Simulation summary

cubic BeO in Pm-3n, No. 223 by HSE06 → theoretical least direct gap 7.06 eV [experiment: BeO (wurtzite, P63mc): band gap = 10.5 eV (approximate value)]